Simulation summary

[harmonic transition-state theory on r2SCAN+rVV10//rev-vdW-DF2] elementary step RhCl(PF3)2* + * → Rh(PF3)2* + Cl* on Rh(100) (remark: the same calculation in rev-vdW-DF2 missed its lab check on barriers; it probably has a faster way to split): log₁₀ of the surface reaction probability per collision from the gas phase at 300 °C = 0.0
[DFT (r2SCAN)] an extra Co atom in amorphous HfAl2O5, charge 0, mean over cells (remark: a learned potential made the glass; charge or spin leaves the guest in some cells; an electronic state is unsure): Bader charge of Co at the highest-energy point of the migration path = 0.53 e, total magnetic moment at the transition state of migration = 2 μB, NN distance of Co (migration transition state, TS) = 1.96 Å, saddle-point strain energy of the amorphous network during migration = 1.42 eV
[DFT (LDA)] O-deficient, Sc-doped monoclinic HfO2 (P21/c), 12.5% of cation sites holding Sc and 3.12% of O sites empty for charge neutrality, clamped to the polar phase's (001) plane at 0% biaxial strain, in its own lowest orientation, one quasi-random Hf28Sc4O62 cell (remark: not checked against measurements): shortest pseudocubic lattice parameter = 4.986 Å, length of the middle pseudocubic axis = 5.154 Å, longest pseudocubic axis = 5.218 Å
[HISS] monoclinic HfO2 [P21/c], Si on Hf's site next to a vacancy of O, on the O site with 3 Hf neighbours at a mean 2.08 Å, net spin 1 μB at charge +1 and 0 μB at charge 0, in a metastable form at charge 0 (remark: one charge is never the lowest (negative U); this method missed its lab check): (+/0) defect level above the top of the valence band = 5.28 eV, (+/0) defect level below the bottom of the conduction band = 1.30 eV